DFT results

crystal	space group	case	method	result
CoPdAu2In	P3m1	neutral In-on-Au antisite (11-fold site), 30-atom cell	HSE06	average DOS within approximately ±0.4 eV of the Fermi level 0.372 states/eV per atom; spin polarization ratio near the Fermi energy -1.03 %; total magnetic moment per cell 0.154 Bohr magnetons; maximum spin magnetic moment on a single atom 2.159 Bohr magnetons
ScTi2Ir9	P4/mmm	neutral Ti-on-Sc antisite, 48-atom cell	r²SCAN+rVV10	average DOS within approximately ±0.4 eV of the Fermi level 0.782 states/eV per atom